{"formula": "SbAt3Br2Cl6", "sg": "P-1", "xc": "r2SCAN+rVV10", "formation energy from the elements [eV/atom]": -0.6}
{"formula": "Zn2In2Bi", "sg": "P4/mbm", "xc": "r²SCAN", "L*": 93, "CIELAB red-green coordinate a*": 0.00, "b* value": 1, "CIE 1976 a,b chroma": 1}